First-principles data

Calculations on LaRh2Sb2 (space group P4/nmm) with r2SCAN yield a density of states at the Fermi energy including spin-orbit interaction of 0.59 per eV per atom. Calculations on CuPtCo (space group Pmmn, orthorhombic) with r2SCAN yield a density of states at the Fermi energy including spin-orbit interaction of 0.64 per eV per atom and a cohesive energy E$_c$ including the spin-orbit interaction of 4.64 eV per atom. Calculations on BiPd$_9$Sc$_2$ (space group P4/mmm, tetragonal) with r2SCAN yield a density of states at the Fermi energy including spin-orbit interaction of 0.20 per eV per atom. Calculations on Au$_5$PtLi$_2$ (space group I4/mmm, tetragonal) with r2SCAN yield a density of states at the Fermi energy including spin-orbit interaction of 0.24 per eV per atom. Calculations on CuIrRh (space group P4/nmm, tetragonal) with r2SCAN yield a density of states at the Fermi energy including spin-orbit interaction of 0.84 per eV per atom and a cohesive energy E$_c$ including the spin-orbit interaction of 5.18 eV per atom. With r2SCAN, we obtain for PaGeSe (space group I4/mmm, tetragonal) a density of states at the Fermi energy including spin-orbit interaction of 1.05 per eV per atom. With r2SCAN, we obtain for ordered Ta$_{0.5}$Nb$_{0.5}$Ni$_3$ (space group Pmm2, orthorhombic) a density of states at the Fermi energy including spin-orbit interaction of 0.61 per eV per atom and a cohesive energy E$_c$ including the spin-orbit interaction of 5.47 eV per atom. With r2SCAN, we obtain for Al$_3$Au$_6$Cu (space group P2$_1$/m, monoclinic) a density of states at the Fermi energy including spin-orbit interaction of 0.26 per eV per atom.